DFT results

With HSE06, we obtain for Fe4 Mn1 O8 Zn1 (F-43m, cubic) a calculated least direct gap of 1.95 eV.